When a Ga atom (bonded to 4 O; to 5 O without the defect; 2.16 Å from the defect) at an O vacancy holding one H (charge +1; as H on metal; the missing O was bonded to 1 In, 2 Ga and 1 Zn; nearest metals Zn at 2.0 Å, Ga at 2.2 Å, In at 2.3 Å, Zn at 3.3 Å and Ga at 3.4 Å) in amorphous InGaZnO4 is calculated with DFT (r2SCAN) (remark: such values missed their lab check; a learned potential made the glass; includes a lasting rearrangement of the glass), the NQCC C_Q for Ga-71 is 21.8 MHz and the EFG tensor asymmetry is 0.33.